Calculated properties

Crystal; System; Theory; Remark; Initial-state contribution to the O 1s binding energy shift from the average over O atoms in the defect-free film [eV]; Initial-state oxygen 1s core-electron binding energy minus that of the same atom without the defect [eV]
low-density non-crystalline InGaZnO4 (mass density 4.75 g/cm³); "O atom (bonded to 2 In and 1 Ga; to 2 In, 1 Ga and 1 Zn without the defect; 3.16 Å from the defect) at an O vacancy holding two H (charge +2; as one H on metal and a hydroxyl; the missing O was bonded to 1 In and 3 Zn; nearest metals Zn at 1.9 Å, In at 1.9 Å, Zn at 2.0 Å, Zn at 3.1 Å and Zn at 3.2 Å)"; DFT (r2SCAN); "not checked against measurements; a learned potential made the glass; without the cell's charged background, about 0.2 eV higher per unit of positive charge; with the core hole its sign may differ"; -0.01; -0.14